{"formula": "α-cristobalite SiO2(101) with 4.9 single silanols per nm²", "case": "band of the antisymmetric deformation of CH3 bonded to N (8 modes per cell) at the reacting site after the step O-SiMe3* + ZrCp(NMe2)3 → O-Zr(C5H5)(NMe2)2* + SiMe3(NMe2) (earlier: SiMe3(NMe2) binds at O-H and loses NMe2 as HNMe2), 1.6 nm² cell", "xc": "r2SCAN+rVV10", "remark": "such values missed their lab check in r2SCAN+rVV10; the product may have lower forms", "minimum harmonic wavenumber among the band's modes [cm^-1]": 1433, "highest harmonic frequency in the band [cm^-1]": 1519}
{"formula": "cubic lanthanum sesquioxide", "sg": "Ia-3", "case": "Ti(i), in the growth that favours it most, with chemical potentials relative to the elements of -0.03 eV for Ti", "xc": "r2SCAN with HSE06 band edges", "remark": "a lower state may be missing; not checked against measurements", "E_form at the VBM (q = +3) [eV]": -8.85, "E_form at the VBM (q = +2) [eV]": -5.46, "E_form at the VBM (q = +1) [eV]": -1.70, "E_form at the VBM (q = 0) [eV]": 2.67}
{"formula": "amorphous indium gallium zinc oxide with an atomic ratio of In:Ga:Zn = 1:4:1", "case": "O atom (bonded to 1 In, 1 Ga and 1 Zn; 3.29 Å from the defect) at an O vacancy holding one H (charge -1; as H on metal; the missing O was bonded to 1 In and 2 Ga; nearest metals Ga at 1.8 Å, Ga at 2.0 Å, In at 2.5 Å, Zn at 3.3 Å and Ga at 3.4 Å)", "xc": "HSE06 on r2SCAN geometries", "remark": "such values missed their lab check; a learned potential made the glass; it may ionize in a larger cell; metals trap two of the electrons, and in HSE06 such forms are almost never as stable as charge +1; the sign means little, as η is near 1", "¹⁷O quadrupolar coupling constant C_Q [MHz]": -5.31}
{"formula": "Si diffusion along the coincidence interface of Cu(111) with N-terminated TiN(111)", "case": "matched at 4:3 surface cells, rotated by 30°, TiN strained by -2.4% and -2.4%", "xc": "r2SCAN meta-GGA", "remark": "this method missed its lab check; an idealized interface", "activation energy for diffusion along [-101] (including any defect formation energy) [eV]": 1.07, "activation energy for diffusion along [1-21] (including any defect formation energy) [eV]": 1.07, "activation energy in the easiest direction minus the bulk value [eV]": -0.75, "Q_gb − Q_v + E_seg (minimum over directions, E_seg < 0 for segregation) [eV]": -1.00}
{"formula": "wurtzite zinc monoxide", "case": "Ni(Zn), charge 0, spin 1, about Cs symmetry, nucleus: O with 4 Zn at 1.97 to 1.98 Å, 4.97 Å from the atom with the most spin, mean of 2 alike", "xc": "r2SCAN on HSE06 geometries", "C_Q(¹⁷O) [MHz]": -0.14, "integrated spin magnetization in the atom's Voronoi volume [electrons]": 0.003}
{"formula": "α-Al2O3", "sg": "R-3c", "case": "Si on Al's site next to Zr on Al's site, charge 0, atom: Si with 3 O at 1.72 Å, part of the defect", "xc": "PBEsol ΔSCF on r2SCAN geometries", "remark": "such values missed their lab check; the frozen core may make Si's shifts 10 to 20% too large", "Si 2p core-level shift with respect to Si_Al in the +1 charge state [eV]": -2.76}
{"formula": "V_In with 3 added H near the a-HfO2/a-In2O3 interface", "case": "3.0 Å into the amorphous In2O3 from interface 1", "xc": "HSE06 hybrid DFT", "remark": "one site in one model; includes a wider rearrangement of the stack; a broken-symmetry spin state; not checked against measurements", "E_B (positive = exothermic binding) from 3 atomic H, same charge +2 on both sides of the reaction [eV]": 13.42}
{"formula": "thermal MoCl5–H2–NH3 ABC ALD cycle for Mo2N on the Mo/N-terminated (001) face of β-Mo2N", "case": "doses: 10 Pa for 2 s then 100 Pa for 10 s then 100 Pa for 10 s, with 5 s purges", "xc": "a mean-field microkinetic model on r2SCAN+rVV10//rev-vdW-DF2 (worse than guessing on published processes)", "remark": "this model missed its lab check; the model lacks some of a nitride's states, so a lack of growth may be false; saturation is unsure, as dense layers rebuild the surface; no growth of Mo2N; that may be false, as this functional puts deposition too far uphill", "net areal density of Mo atoms added per cycle at 200 °C [atoms/nm²]": 0.00, "net areal density of N atoms added per cycle at 200 °C [atoms/nm²]": 0.00, "net areal density of Mo atoms added per cycle at 300 °C [atoms/nm²]": 0.00, "net areal density of N atoms added per cycle at 300 °C [atoms/nm²]": 0.00, "net areal density of Mo atoms added per cycle at 400 °C [atoms/nm²]": 0.00, "net areal density of N atoms added per cycle at 400 °C [atoms/nm²]": 0.00}
{"formula": "clean AlN(0001) 2x2, Al adatom model", "case": "reaction AlCl3(g) → AlCl2* + Cl* (dissociative adsorption; AlCl2 goes to the Al adatom and Cl to the Al rest atom) at an adatom and the nearest rest atom (bare Al and bare Al), 1.00 nm² cell", "xc": "RPBE//r2SCAN+rVV10", "remark": "r2SCAN+rVV10 missed its lab check on barriers; a barrierless path may exist; a lower path may exist; one fragment hasn't reached its own site; other bonds change too; the saddle may be that of another motion", "barrier for the reverse reaction [eV]": 0.32}
{"formula": "hydroxylated m-ZrO2(-111) slab with 4.5 bridge-bonded OH per nm² of surface", "case": "surface O atom (bonded to H and Zr, and to Hf of the adsorbate; 0.9 Å above the adsorbate-free surface's top heavy atom) beside intact adsorbed HfCp2Cl2, coverage 0.75 per nm²", "xc": "r2SCAN ΔSCF on r2SCAN+rVV10 geometries", "remark": "its lab check passed, but had no case like this; partly dissociated, with a bond stretched by over 18%; at best metastable, as a reacted form is lower; a bond of the surface opens", "O 1s core-level binding energy (CLBE, from the surface's pre-adsorption vacuum level, aligned to one measured peak) [eV]": 536.30, "O 1s core-level shift with respect to the substrate line [eV]": 1.64, "O 1s core-level shift excluding final-state screening, relative to the same line of the substrate [eV]": 0.66, "final-state relaxation term in BE(O 1s) − BE(substrate O 1s) [eV]": 0.98}
{"formula": "In on P's site near the interface of Al2O3 on In-terminated InP(001)", "case": "4.7 Å into the InP from interface 2, the lower cation-terminated (001) face of InP against Al2O3, at a site bonded to 4 In", "xc": "HSE06 hybrid DFT", "remark": "one site in one model; this method missed its lab check", "(+2/0) charge transition level above the VBM of InP [eV]": 0.54, "depth of the (+2/0) level below the InP conduction band minimum [eV]": 0.79, "Fermi level above the amorphous Al2O3 VBM at which charge states +2 and 0 have equal formation energy [eV]": 1.80, "(+2/0) charge transition level below the CBM of amorphous Al2O3 [eV]": 3.63, "(0/-1) charge transition level above the VBM of InP [eV]": 0.98, "depth of the (0/-1) level below the InP conduction band minimum [eV]": 0.34}
{"formula": "orthorhombic YPtGe2 (yttrium platinum germanide)", "sg": "Immm", "case": "r2SCAN structure, axes a < b < c", "xc": "HSE06 + Boltzmann transport with a constant relaxation time", "remark": "the same calculation in r2SCAN missed its lab check on Hall coefficients for a constant mean free path; so anisotropic that a polycrystal's value can lie far from the mean", "weak-field ordinary Hall coefficient at 295 K with the magnetic field along the a axis [×10⁻¹⁰ m³/C]": 11.7, "295 K ordinary Hall coeff. (low field, B along b, − for electrons, + for holes) [×10⁻¹⁰ m³/C]": 3.33, "R_H (ordinary, B → 0, B ∥ c, T = 295 K, negative if electron-like) [×10⁻¹⁰ m³/C]": 7.55, "295 K ordinary Hall coeff. (low field, avg. over directions, − for electrons, + for holes) [×10⁻¹⁰ m³/C]": 7.51}
{"formula": "cubic boron nitride", "case": "H(i)–Be(B) center, charge -1, spin 1/2, about C3v symmetry, nucleus: B with 4 N at 1.54 to 1.59 Å and 1 H at 1.62 Å, 1.62 Å from the atom with the most spin, mean of 3 alike", "xc": "HSE06 hybrid DFT", "remark": "this charge is never the stable one", "¹¹B nuclear quadrupole coupling eQV_zz/h [MHz]": -0.48, "quadrupolar asymmetry parameter η_Q": 0.36, "integrated spin magnetization in the atom's Voronoi volume [electrons]": 0.005, "net p-electron spin within the atom's projector augmented-wave sphere [electrons]": -0.005}
{"formula": "Pt(CH2CHCH2)2 on PtSi(011) (axes b < a < c), Si termination, precovered with 2.5 H per nm²", "case": "1.58 nm² cell", "xc": "rev-vdW-DF2", "remark": "this method missed its lab check on clean surfaces", "E_ads (negative if bound) [eV]": -3.77, "weakening of adsorption relative to the clean surface (positive if weaker) [eV]": 0.11}
{"formula": "Se on Si's site near the interface of pseudomorphic Si0.75Ge0.25 on Si(001)", "case": "2.1 Å into the Si0.75Ge0.25 from interface 1, at a site bonded to 4 Si", "xc": "HSE06 hybrid DFT", "remark": "one site in one model; this method missed its lab check", "vertical transition level relative to the valence band maximum of Si0.75Ge0.25, q = +1 → 0 [eV]": 0.67, "reorganisation energy released in charge state 0 after vertical charge transition from +1 [eV]": 0.02, "vertical transition level relative to the valence band maximum of Si0.75Ge0.25, q = 0 → +1 [eV]": 0.63, "reorganisation energy released in charge state +1 after vertical charge transition from 0 [eV]": 0.02, "mass-weighted atomic displacement on charge capture or emission, ΔQ (+1/0) [amu^½ Å]": 0.5}
{"formula": "rutile germanium(IV) oxide", "case": "W(Ge), charge +1, spin 1/2, about D2h symmetry, nucleus: W with 6 O at 1.92 to 1.94 Å, part of the defect and with the most spin", "xc": "DD-PBE0 on HSE06 geometries", "integrated spin magnetization in the atom's Voronoi volume [electrons]": 0.749}
{"formula": "amorphous In-Ga-Zn oxide (In:Ga:Zn = 1:2:1)", "case": "O atom (bonded to 1 In and 2 Ga at 1.84 to 2.18 Å), defect-free, quenched sample 7", "xc": "LAK on r2SCAN geometries", "remark": "such values missed their lab check; a learned potential made the glass", "¹⁷O quadrupolar coupling constant C_Q [MHz]": 4.35}
{"formula": "cubic diamond (carbon)", "case": "N(C)–Al(C) center, charge +1, spin 1/2, about Cs symmetry, nucleus: C with 4 C at 1.52 to 1.55 Å, 2.36 Å from the atom with the most spin, mean of 2 alike, the higher in isotropic coupling's size of 2 such", "xc": "r2SCAN on HSE06 geometries", "remark": "probably depends on the cell's size", "integrated spin magnetization in the atom's Voronoi volume [electrons]": 0.021}
{"formula": "solid Os(C14H15)(C5Me5) (C14H15 has SMILES Cc1c2c(c(C)[c-]3cccc13)CCC2)", "case": "molecular crystal, space group P-1, 2 formula units per primitive cell, hypothetical packing copied from the Ru analogue", "xc": "PBE0-D4//rev-vdW-DF2", "remark": "the same calculation in rev-vdW-DF2 missed its lab check on differences between like compounds", "ΔE_sub (static, no vibrations) [kJ/mol]": 118.3, "sublimation enthalpy ΔH_sub at 298 K [kJ/mol]": 114.1, "D4 term of the sublimation energy excluding zero-point and thermal effects [kJ/mol]": 138.4}
{"formula": "CH3C(CH3)NH* → CH3C(CH3)N* + H* on the Al-terminated Ni2Al3(10-11) surface", "xc": "RPBE//rev-vdW-DF2", "remark": "the surface itself rearranges", "activation barrier relative to the adsorbed reactant [eV]": 1.62, "energy of the activated complex relative to the reactant in the gas phase [eV]": 0.27}
{"formula": "Si–Si bond rupture in aqueous medium with HF2⁻ as the etching species (silicon represented by the cluster SiH(SiH3)2–SiH3)", "case": "6 further explicit waters, etchant at 1 mol/L, associative path", "xc": "ωB97M-V/C-PCM//B3LYP-D4", "remark": "this method missed its lab check; rough, as its top isn't a saddle", "largest free energy barrier at 25 °C measured from the reactants or any preceding minimum [kJ/mol]": 127.5, "log10 of the Eyring rate constant per bond (s⁻¹) at 25 °C and 1 M etchant": -9.5}
{"formula": "amorphous In-Ga oxide (In:Ga = 1:1)", "case": "Ga atom (bonded to 4 O; 2.34 Å from the defect) at an O vacancy holding two H (charge +2; as one H on metal and a hydroxyl; the missing O was bonded to 3 In and 1 Ga; nearest metals In at 2.0 Å, In at 2.2 Å, Ga at 2.4 Å, In at 2.8 Å and In at 3.8 Å)", "xc": "HSE06 on r2SCAN geometries", "remark": "such values missed their lab check; a learned potential made the glass", "⁷¹Ga quadrupolar coupling constant C_Q [MHz]": -21.4}
{"formula": "rhombohedral lead zirconate titanate 50/50", "sg": "R3m", "case": "Nb(Pb), on the 3a site with 9 O neighbours at a mean 2.77 Å", "xc": "r2SCAN meta-GGA", "remark": "a lower state may be missing; the spin is unsure", "number of unpaired electrons (q = +3)": 0.0, "number of unpaired electrons (q = +2)": 1, "number of unpaired electrons (q = +1)": 2, "number of unpaired electrons (q = 0)": 1, "Nb local moment for q = +2 (PAW sphere) [μ_B]": 0.71, "Nb local moment for q = +1 (PAW sphere) [μ_B]": 1.15}
{"formula": "monoclinic hafnium(IV) oxide", "sg": "P21/c", "case": "Cu(i)–Al(Hf) center, charge +3, spin 1/2, about C1 symmetry, nucleus: Al with 6 O at 1.85 to 2.18 Å and 1 Cu at 2.53 Å, part of the defect, 2.96 Å from the atom with the most spin", "xc": "HSE06 hybrid DFT", "remark": "the isotropic part lacks core polarization", "isotropic component of the aluminum-27 hyperfine interaction [MHz]": -0.95, "²⁷Al anisotropic hyperfine constant b (A∥ = a + 2b) [MHz]": 0.55}